Calculated properties

Compound, Case, Theory, Remark, Result
gas-phase reaction RuCp2 + Si(OCH3)(OSiH3)3 → Ru(CH3O)Cp + Si(OSiH3)3(cyclo[CHCHCHCHCH]), second reactant: a molecular model of a methoxy group; surface modeled: silica, transition-state theory with Eckart tunneling on r2SCAN-D4//ωB97X-D3(BJ), "not checked against measurements; another of the model's groups binds in the highest saddle, which may lie too low; a lower saddle may exist", log10 of the high-pressure-limit rate constant (cm³ molecule⁻¹ s⁻¹) at 100 °C -58.5; log10 of the high-pressure-limit rate constant (cm³ molecule⁻¹ s⁻¹) at 200 °C -49.8; log10 of the high-pressure-limit rate constant (cm³ molecule⁻¹ s⁻¹) at 300 °C -44.0; log10 of the high-pressure-limit rate constant (cm³ molecule⁻¹ s⁻¹) at 400 °C -39.8
gas-phase abstraction MoH2(EtCp)2 + CH3 → MoH(EtCp)2 + CH4, -, transition-state theory with Eckart tunneling on r2SCAN-D4//ωB97X-D3(BJ), not checked against measurements, log10 of the high-pressure-limit rate constant (cm³ molecule⁻¹ s⁻¹) at 100 °C -13.3; log10 of the high-pressure-limit rate constant (cm³ molecule⁻¹ s⁻¹) at 200 °C -13.2; log10 of the high-pressure-limit rate constant (cm³ molecule⁻¹ s⁻¹) at 300 °C -13.1; log10 of the high-pressure-limit rate constant (cm³ molecule⁻¹ s⁻¹) at 400 °C -13.0
gas-phase reaction Hf(CH3O)3Cp + SiH(NH2)3 → HfH(CH3O)2Cp + Si(NH2)3(OCH3), second reactant: a molecular model of a hydride on nitride; surface modeled: silicon nitride, transition-state theory with Eckart tunneling on PW6B95-D3(BJ)//ωB97X-D3(BJ), "not checked against measurements; another of the model's groups binds in the highest saddle, which may lie too low; overstated, as the saddle lies below the reactants", log10 of the high-pressure-limit rate constant (cm³ molecule⁻¹ s⁻¹) at 200 °C -16.6
MoI₄ + SiH(CH₃)₃ → MoHI₃ + SiI(CH₃)₃ (gas-phase ligand exchange), -, transition-state theory with Eckart tunneling on PW6B95-D3(BJ)//ωB97X-D3(BJ), not checked against measurements, log10 of the high-pressure-limit rate constant (cm³ molecule⁻¹ s⁻¹) at 100 °C -23.8; log10 of the high-pressure-limit rate constant (cm³ molecule⁻¹ s⁻¹) at 200 °C -21.9; log10 of the high-pressure-limit rate constant (cm³ molecule⁻¹ s⁻¹) at 300 °C -20.6; log10 of the high-pressure-limit rate constant (cm³ molecule⁻¹ s⁻¹) at 400 °C -19.7
MoF₆ + Ga(CH₃)₃ → Mo(CH₃)F₅ + Ga(CH₃)₂F (gas-phase ligand exchange), -, transition-state theory with Eckart tunneling on r2SCAN-D4//ωB97X-D3(BJ) (ωB97X-V for some structures), not checked against measurements, log10 of the high-pressure-limit rate constant (cm³ molecule⁻¹ s⁻¹) at 100 °C -18.2; log10 of the high-pressure-limit rate constant (cm³ molecule⁻¹ s⁻¹) at 200 °C -17.5; log10 of the high-pressure-limit rate constant (cm³ molecule⁻¹ s⁻¹) at 300 °C -17.0; log10 of the high-pressure-limit rate constant (cm³ molecule⁻¹ s⁻¹) at 400 °C -16.7
"gas-phase reaction of the precursor Ir(hfac)(CO)₂ with the co-reactant SiH₂Cl₂, giving Ir(SiH₂Cl)(hfac)Cl(CO)₂ by oxidative addition", hfac: hexafluoroacetylacetonate, transition-state theory with Eckart tunneling on PW6B95-D3(BJ)//ωB97X-D3(BJ), the same calculation in ωB97M-V missed its lab check on rates; may be far slower at low pressure, log10 of the high-pressure-limit rate constant (cm³ molecule⁻¹ s⁻¹) at 100 °C -27.8; log10 of the high-pressure-limit rate constant (cm³ molecule⁻¹ s⁻¹) at 200 °C -25.1; log10 of the high-pressure-limit rate constant (cm³ molecule⁻¹ s⁻¹) at 300 °C -23.4; log10 of the high-pressure-limit rate constant (cm³ molecule⁻¹ s⁻¹) at 400 °C -22.2
formation of Al(CH₃)₂ and CHF₃ from AlH(CH₃)₂ and CF₃ via gas-phase abstraction, -, transition-state theory with Eckart tunneling on r2SCAN-D4//ωB97X-D3(BJ), -, log10 of the high-pressure-limit rate constant (cm³ molecule⁻¹ s⁻¹) at 100 °C -13.2; log10 of the high-pressure-limit rate constant (cm³ molecule⁻¹ s⁻¹) at 200 °C -13.4; log10 of the high-pressure-limit rate constant (cm³ molecule⁻¹ s⁻¹) at 300 °C -13.5; log10 of the high-pressure-limit rate constant (cm³ molecule⁻¹ s⁻¹) at 400 °C -13.5
the gas-phase abstraction Ru(cod)(CO)3 + Cl → Ru(cyclo[CH2CH2CHCHCH2CHCHCH])(CO)3 + HCl, "cod: 1,5-cyclooctadiene", transition-state theory with Eckart tunneling on ωB97M-V//ωB97X-D3(BJ), "not checked against measurements; in ωB97M-V at 300 °C it's limited by collisions, so only an upper bound; overstated, as the saddle lies below the reactants", log10 of the high-pressure-limit rate constant (cm³ molecule⁻¹ s⁻¹) at 100 °C -9.4; log10 of the high-pressure-limit rate constant (cm³ molecule⁻¹ s⁻¹) at 200 °C -9.4; log10 of the high-pressure-limit rate constant (cm³ molecule⁻¹ s⁻¹) at 300 °C -9.3; log10 of the high-pressure-limit rate constant (cm³ molecule⁻¹ s⁻¹) at 400 °C -9.3
the gas-phase ligand exchange NbI5 + SiH2Cl2 → NbHI4 + SiHCl2I, -, transition-state theory with Eckart tunneling on ωB97M-V//ωB97X-D3(BJ), not checked against measurements, log10 of the high-pressure-limit rate constant (cm³ molecule⁻¹ s⁻¹) at 100 °C -24.7; log10 of the high-pressure-limit rate constant (cm³ molecule⁻¹ s⁻¹) at 200 °C -22.8; log10 of the high-pressure-limit rate constant (cm³ molecule⁻¹ s⁻¹) at 300 °C -21.6; log10 of the high-pressure-limit rate constant (cm³ molecule⁻¹ s⁻¹) at 400 °C -20.7
TaHBr₄ + SiH₄ → TaH₂Br₃ + SiH₃Br (gas-phase ligand exchange), -, transition-state theory with Eckart tunneling on CCSD(T)//ωB97X-D3(BJ), "not checked against measurements; its basis overbinds saddles with such heavy atoms, so the barrier is probably too low", log10 of the high-pressure-limit rate constant (cm³ molecule⁻¹ s⁻¹) at 100 °C -25.4; log10 of the high-pressure-limit rate constant (cm³ molecule⁻¹ s⁻¹) at 200 °C -22.9; log10 of the high-pressure-limit rate constant (cm³ molecule⁻¹ s⁻¹) at 300 °C -21.2; log10 of the high-pressure-limit rate constant (cm³ molecule⁻¹ s⁻¹) at 400 °C -20.0
protonolysis reaction InCl₃ + CH₃C(O)OH → In(CH₃C(O)O)Cl₂ + HCl in the gas phase, -, transition-state theory with Eckart tunneling on PW6B95-D3(BJ)//ωB97X-D3(BJ), "the same calculation in ωB97M-V missed its lab check on rates; overstated, as the saddle lies below the reactants", log10 of the high-pressure-limit rate constant (cm³ molecule⁻¹ s⁻¹) at 100 °C -14.1; log10 of the high-pressure-limit rate constant (cm³ molecule⁻¹ s⁻¹) at 200 °C -14.2; log10 of the high-pressure-limit rate constant (cm³ molecule⁻¹ s⁻¹) at 300 °C -14.2; log10 of the high-pressure-limit rate constant (cm³ molecule⁻¹ s⁻¹) at 400 °C -14.2
the gas-phase abstraction Co(EtCp)2 + CH3 → Co(cyclo[C(CH2CH2)CHCHCHCH])(EtCp) + CH4, -, transition-state theory with Eckart tunneling on ωB97M-V//ωB97X-D3(BJ), not checked against measurements, log10 of the high-pressure-limit rate constant (cm³ molecule⁻¹ s⁻¹) at 100 °C -19.8; log10 of the high-pressure-limit rate constant (cm³ molecule⁻¹ s⁻¹) at 200 °C -18.6; log10 of the high-pressure-limit rate constant (cm³ molecule⁻¹ s⁻¹) at 300 °C -17.7; log10 of the high-pressure-limit rate constant (cm³ molecule⁻¹ s⁻¹) at 400 °C -17.1
the gas-phase silylation Cu(P(CH3)3)(acac) + Si2H6 → Cu(P(CH3)3)(SiH3) + SiH3OC(CH3)(CHC(CH3)(O)), acac: acetylacetonate, transition-state theory with Eckart tunneling on PBE0-D3(BJ)//ωB97X-D3(BJ), not checked against measurements, log10 of the high-pressure-limit rate constant (cm³ molecule⁻¹ s⁻¹) at 100 °C -25.2; log10 of the high-pressure-limit rate constant (cm³ molecule⁻¹ s⁻¹) at 200 °C -23.2; log10 of the high-pressure-limit rate constant (cm³ molecule⁻¹ s⁻¹) at 300 °C -21.9; log10 of the high-pressure-limit rate constant (cm³ molecule⁻¹ s⁻¹) at 400 °C -20.9
MoH₃Cl + SiH₄ → MoH₄ + SiH₃Cl (gas-phase ligand exchange), -, transition-state theory with Eckart tunneling on CCSD(T)//ωB97X-D3(BJ), "not checked against measurements; its basis overbinds saddles with such heavy atoms, so the barrier is probably too low", log10 of the high-pressure-limit rate constant (cm³ molecule⁻¹ s⁻¹) at 100 °C -21.8; log10 of the high-pressure-limit rate constant (cm³ molecule⁻¹ s⁻¹) at 200 °C -19.8; log10 of the high-pressure-limit rate constant (cm³ molecule⁻¹ s⁻¹) at 300 °C -18.5; log10 of the high-pressure-limit rate constant (cm³ molecule⁻¹ s⁻¹) at 400 °C -17.5
gas-phase protolysis SiH(N(CH3)2)3 + PH3 → CH3N(CH3)Si(N(CH3)2)(PH2)N(CH3)CH3 + H2, -, transition-state theory with Eckart tunneling on PW6B95-D3(BJ)//ωB97X-D3(BJ), the same calculation in ωB97M-V missed its lab check on rates, log10 of the high-pressure-limit rate constant (cm³ molecule⁻¹ s⁻¹) at 100 °C -46.7; log10 of the high-pressure-limit rate constant (cm³ molecule⁻¹ s⁻¹) at 200 °C -39.9; log10 of the high-pressure-limit rate constant (cm³ molecule⁻¹ s⁻¹) at 300 °C -35.3; log10 of the high-pressure-limit rate constant (cm³ molecule⁻¹ s⁻¹) at 400 °C -32.1
"W(CH₃)₆ + Si₂H₆ → W(SiH₃)(CH₃)₅ + SiH₃CH₃ (silylation, gas phase)", -, transition-state theory with Eckart tunneling on ωB97M-V//ωB97X-D3(BJ), "not checked against measurements; part of the path wasn't followed, so the barrier may be higher", log10 of the high-pressure-limit rate constant (cm³ molecule⁻¹ s⁻¹) at 100 °C -34.3; log10 of the high-pressure-limit rate constant (cm³ molecule⁻¹ s⁻¹) at 200 °C -30.7; log10 of the high-pressure-limit rate constant (cm³ molecule⁻¹ s⁻¹) at 300 °C -28.3; log10 of the high-pressure-limit rate constant (cm³ molecule⁻¹ s⁻¹) at 400 °C -26.7
the gas-phase protolysis TaH3Cp2 + CH3OH → TaH2(CH3O)Cp2 + H2, -, transition-state theory with Eckart tunneling on PBE0-D3(BJ)//ωB97X-D3(BJ), the same calculation in ωB97M-V missed its lab check on rates, log10 of the high-pressure-limit rate constant (cm³ molecule⁻¹ s⁻¹) at 100 °C -32.4; log10 of the high-pressure-limit rate constant (cm³ molecule⁻¹ s⁻¹) at 200 °C -28.6; log10 of the high-pressure-limit rate constant (cm³ molecule⁻¹ s⁻¹) at 300 °C -26.0; log10 of the high-pressure-limit rate constant (cm³ molecule⁻¹ s⁻¹) at 400 °C -24.2
protonolysis reaction Rh(CH₂CHCH₂)(CO)₂ + CH₃C(O)OH → Rh(CH₃C(O)O)(CO)₂ + CH₃CHCH₂ in the gas phase, -, transition-state theory with Eckart tunneling on r2SCAN-D4//ωB97X-D3(BJ), "the same calculation in ωB97M-V missed its lab check on rates; part of the path wasn't followed, so the barrier may be higher", log10 of the high-pressure-limit rate constant (cm³ molecule⁻¹ s⁻¹) at 100 °C -19.9; log10 of the high-pressure-limit rate constant (cm³ molecule⁻¹ s⁻¹) at 200 °C -19.0; log10 of the high-pressure-limit rate constant (cm³ molecule⁻¹ s⁻¹) at 300 °C -18.4; log10 of the high-pressure-limit rate constant (cm³ molecule⁻¹ s⁻¹) at 400 °C -17.9
gas-phase ligand exchange SiH₂Cl₂ + SiH₄ → SiH₃Cl + SiH₃Cl, -, transition-state theory with Eckart tunneling on PBE0-D3(BJ)//ωB97X-D3(BJ), not checked against measurements, log10 of the high-pressure-limit rate constant (cm³ molecule⁻¹ s⁻¹) at 100 °C -35.6; log10 of the high-pressure-limit rate constant (cm³ molecule⁻¹ s⁻¹) at 200 °C -30.7; log10 of the high-pressure-limit rate constant (cm³ molecule⁻¹ s⁻¹) at 300 °C -27.5; log10 of the high-pressure-limit rate constant (cm³ molecule⁻¹ s⁻¹) at 400 °C -25.2
gas-phase reaction of Al(CH₃CH(CH₃)O)(CH₃)₂ with N₂H₄ to form Al(CH₃CH(CH₃)O)(NH₂NH)(CH₃) and CH₄, -, transition-state theory with Eckart tunneling on PW6B95-D3(BJ)//ωB97X-D3(BJ), the same calculation in ωB97M-V missed its lab check on rates, log10 of the high-pressure-limit rate constant (cm³ molecule⁻¹ s⁻¹) at 100 °C -18.5; log10 of the high-pressure-limit rate constant (cm³ molecule⁻¹ s⁻¹) at 200 °C -17.9; log10 of the high-pressure-limit rate constant (cm³ molecule⁻¹ s⁻¹) at 300 °C -17.4; log10 of the high-pressure-limit rate constant (cm³ molecule⁻¹ s⁻¹) at 400 °C -17.0
protonolysis reaction Al(CH₃)₃ + (CH₃)₂NNH₂ → Al(CH₃N(CH₃)NH)(CH₃)₂ + CH₄ in the gas phase, -, transition-state theory with Eckart tunneling on r2SCAN-D4//ωB97X-D3(BJ), the same calculation in ωB97M-V missed its lab check on rates, log10 of the high-pressure-limit rate constant (cm³ molecule⁻¹ s⁻¹) at 100 °C -14.5; log10 of the high-pressure-limit rate constant (cm³ molecule⁻¹ s⁻¹) at 200 °C -14.6; log10 of the high-pressure-limit rate constant (cm³ molecule⁻¹ s⁻¹) at 300 °C -14.6; log10 of the high-pressure-limit rate constant (cm³ molecule⁻¹ s⁻¹) at 400 °C -14.6
Al(CH₃)₂Cl + SiH(CH₃)₃ → AlH(CH₃)Cl + Si(CH₃)₄ (gas-phase ligand exchange), -, transition-state theory with Eckart tunneling on PW6B95-D3(BJ)//ωB97X-D3(BJ), not checked against measurements, log10 of the high-pressure-limit rate constant (cm³ molecule⁻¹ s⁻¹) at 100 °C -28.2; log10 of the high-pressure-limit rate constant (cm³ molecule⁻¹ s⁻¹) at 200 °C -25.5; log10 of the high-pressure-limit rate constant (cm³ molecule⁻¹ s⁻¹) at 300 °C -23.7; log10 of the high-pressure-limit rate constant (cm³ molecule⁻¹ s⁻¹) at 400 °C -22.5
HfI₄ + SiH₂Cl₂ → HfHI₃ + SiHCl₂I (gas-phase ligand exchange), -, transition-state theory with Eckart tunneling on ωB97M-V//ωB97X-D3(BJ), not checked against measurements, log10 of the high-pressure-limit rate constant (cm³ molecule⁻¹ s⁻¹) at 100 °C -29.4; log10 of the high-pressure-limit rate constant (cm³ molecule⁻¹ s⁻¹) at 200 °C -26.4; log10 of the high-pressure-limit rate constant (cm³ molecule⁻¹ s⁻¹) at 300 °C -24.3; log10 of the high-pressure-limit rate constant (cm³ molecule⁻¹ s⁻¹) at 400 °C -22.9
"GaF₃ + SiHCl₃ → Ga(SiCl₃)F₂ + HF (silylation, gas phase)", -, transition-state theory with Eckart tunneling on CCSD(T)//ωB97X-D3(BJ), "not checked against measurements; its basis overbinds saddles with such heavy atoms, so the barrier is probably too low", log10 of the high-pressure-limit rate constant (cm³ molecule⁻¹ s⁻¹) at 100 °C -33.4; log10 of the high-pressure-limit rate constant (cm³ molecule⁻¹ s⁻¹) at 200 °C -29.4; log10 of the high-pressure-limit rate constant (cm³ molecule⁻¹ s⁻¹) at 300 °C -26.7; log10 of the high-pressure-limit rate constant (cm³ molecule⁻¹ s⁻¹) at 400 °C -24.8
TiH₃F + SiH₄ → TiH₄ + SiH₃F (gas-phase ligand exchange), -, transition-state theory with Eckart tunneling on CCSD(T)//ωB97X-D3(BJ), "not checked against measurements; its basis overbinds saddles with such heavy atoms, so the barrier is probably too low", log10 of the high-pressure-limit rate constant (cm³ molecule⁻¹ s⁻¹) at 100 °C -26.4; log10 of the high-pressure-limit rate constant (cm³ molecule⁻¹ s⁻¹) at 200 °C -22.9; log10 of the high-pressure-limit rate constant (cm³ molecule⁻¹ s⁻¹) at 300 °C -20.8; log10 of the high-pressure-limit rate constant (cm³ molecule⁻¹ s⁻¹) at 400 °C -19.4
gas-phase ligand exchange Pt(CH3)3Cp + BH3 → PtH(CH3)2Cp + BH2CH3, -, transition-state theory with Eckart tunneling on ωB97M-V//ωB97X-D3(BJ), not checked against measurements, log10 of the high-pressure-limit rate constant (cm³ molecule⁻¹ s⁻¹) at 400 °C -19.2
the gas-phase protolysis Rh(hfac)(CO)2 + HI → RhI(CO)2 + Hhfac, "Hhfac: hexafluoroacetylacetone (enol), hfac: hexafluoroacetylacetonate", transition-state theory with Eckart tunneling on PW6B95-D3(BJ)//ωB97X-D3(BJ), the same calculation in ωB97M-V missed its lab check on rates, log10 of the high-pressure-limit rate constant (cm³ molecule⁻¹ s⁻¹) at 100 °C -21.4; log10 of the high-pressure-limit rate constant (cm³ molecule⁻¹ s⁻¹) at 200 °C -19.5; log10 of the high-pressure-limit rate constant (cm³ molecule⁻¹ s⁻¹) at 300 °C -18.3; log10 of the high-pressure-limit rate constant (cm³ molecule⁻¹ s⁻¹) at 400 °C -17.4
gas-phase abstraction Ru(Me-amd)2(CO)2 + CH3 → Ru(CH3NC(CH3)NCH2)(Me-amd)(CO)2 + CH4, "Me-amd: N,N'-dimethylacetamidinate", transition-state theory with Eckart tunneling on PBE0-D3(BJ)//ωB97X-D3(BJ), not checked against measurements, log10 of the high-pressure-limit rate constant (cm³ molecule⁻¹ s⁻¹) at 100 °C -15.0; log10 of the high-pressure-limit rate constant (cm³ molecule⁻¹ s⁻¹) at 200 °C -14.6; log10 of the high-pressure-limit rate constant (cm³ molecule⁻¹ s⁻¹) at 300 °C -14.4; log10 of the high-pressure-limit rate constant (cm³ molecule⁻¹ s⁻¹) at 400 °C -14.2
the gas-phase reaction Mo(cyclo[CH2CHCHCHCHCHCH])(CO)2 + Si(NH2)(OSiH3)3 → MoH(NHSi(OSiH3)3)(cyclo[CH2CHCHCHCHCHCH])(CO)2, second reactant: a molecular model of an amino group on oxide; surface modeled: silicon oxynitride, transition-state theory with Eckart tunneling on ωB97M-V//ωB97X-D3(BJ), not checked against measurements, log10 of the high-pressure-limit rate constant (cm³ molecule⁻¹ s⁻¹) at 100 °C -19.5; log10 of the high-pressure-limit rate constant (cm³ molecule⁻¹ s⁻¹) at 200 °C -19.1; log10 of the high-pressure-limit rate constant (cm³ molecule⁻¹ s⁻¹) at 300 °C -18.8; log10 of the high-pressure-limit rate constant (cm³ molecule⁻¹ s⁻¹) at 400 °C -18.6
the gas-phase abstraction Sc(N(CH3)2)3 + OH → Sc(CH3NCH2)(N(CH3)2)2 + H2O, -, transition-state theory with Eckart tunneling on PBE0-D3(BJ)//ωB97X-D3(BJ), "not checked against measurements; in ωB97M-V at 300 °C it's limited by collisions, so only an upper bound; overstated, as the saddle lies below the reactants; the pair may be trapped as a complex", log10 of the high-pressure-limit rate constant (cm³ molecule⁻¹ s⁻¹) at 100 °C -9.3; log10 of the high-pressure-limit rate constant (cm³ molecule⁻¹ s⁻¹) at 200 °C -9.2; log10 of the high-pressure-limit rate constant (cm³ molecule⁻¹ s⁻¹) at 300 °C -9.2; log10 of the high-pressure-limit rate constant (cm³ molecule⁻¹ s⁻¹) at 400 °C -9.1
Sc(N(CH₃)₂)3 + CH₃ → Sc(CH₃NCH₂)(N(CH₃)₂)2 + CH₄ in the gas phase, -, transition-state theory with Eckart tunneling on PBE0-D3(BJ)//ωB97X-D3(BJ), not checked against measurements, log10 of the high-pressure-limit rate constant (cm³ molecule⁻¹ s⁻¹) at 100 °C -11.8; log10 of the high-pressure-limit rate constant (cm³ molecule⁻¹ s⁻¹) at 200 °C -12.0; log10 of the high-pressure-limit rate constant (cm³ molecule⁻¹ s⁻¹) at 300 °C -12.2; log10 of the high-pressure-limit rate constant (cm³ molecule⁻¹ s⁻¹) at 400 °C -12.3
protonolysis reaction TaBr₄I(g) + HI(g) → TaBr₃I₂(g) + HBr(g), -, transition-state theory with Eckart tunneling on ωB97M-V//ωB97X-D3(BJ), this method missed its lab check on rates, log10 of the high-pressure-limit rate constant (cm³ molecule⁻¹ s⁻¹) at 100 °C -18.4; log10 of the high-pressure-limit rate constant (cm³ molecule⁻¹ s⁻¹) at 200 °C -17.4; log10 of the high-pressure-limit rate constant (cm³ molecule⁻¹ s⁻¹) at 300 °C -16.8; log10 of the high-pressure-limit rate constant (cm³ molecule⁻¹ s⁻¹) at 400 °C -16.3